DFT results

Compound	Space group	Theory	Remark	Result
zirconium cobalt phosphide (Zr<sub>2</sub>Co<sub>4</sub>P<sub>3</sub>)	P-62m, no. 189	r2SCAN meta-GGA	-	net magnetic moment μ 0.1 μ_B/atom
B<sub>2</sub>La<sub>3</sub>N<sub>4</sub>	Immm, no. 71	r2SCAN meta-GGA	metallic, and in good metals electrons carry most of the heat	electronic contribution to the thermal conductivity at 300 K (Wiedemann–Franz law) 23 W/mK; bulk modulus divided by modulus of rigidity 1.83; longitudinal speed of sound 6.23 km/s; transverse speed of sound 3.51 km/s; v<sub>m</sub> 3.90 km/s; Θ<sub>D</sub> 479 K; minimum lattice thermal conductivity κ<sub>min</sub> 1.3 W/mK
AuLa5Te4	I4/m	r²SCAN+rVV10	-	average net Bader charge per La atom 1.53 e; average net Bader charge per Au atom -1.96 e; average net Bader charge per Te atom -1.42 e
La-Co-Ag compound La<sub>2</sub>Co<sub>2</sub>Ag	Cmmm, no. 65	r2SCAN meta-GGA	-	Bader volume averaged over La sites 23.4 Å³; Bader volume averaged over Co sites 18.5 Å³; Bader volume averaged over Ag sites 29.8 Å³